## monoclinic ordered Ge<sub>0.25</sub>Si<sub>0.75</sub>O<sub>2</sub> [C2, No. 5]
DFT-r2SCAN results
volume per atom: 14 A^3/atom

## Cs5Rb6NaO12 [Pmm2]
MACE-MPA-0 (machine-learned potential) results
volume per atom: 25 A^3/atom